Computed values

HSE06 on r²SCAN geometries predicts that an O atom (bonded to 1 In and 2 Ga; 3.15 Å from the defect) at an O vacancy holding one H (charge -1; as H on metal; the missing O was bonded to 2 Ga and 2 Zn; nearest metals Ga at 1.8 Å, Zn at 2.5 Å, Ga at 2.9 Å, In at 3.3 Å and Zn at 3.5 Å) in low-density amorphous InGaZnO<sub>4</sub> (5.24 g/cm³) (remark: such values missed their lab check; a learned potential made the glass; it may ionize in a larger cell; metals trap two of the electrons, and in HSE06 such forms are almost never as stable as charge +1; includes a lasting rearrangement of the glass) has a ¹⁷O quadrupole coupling constant (C_Q) of 5.39 MHz.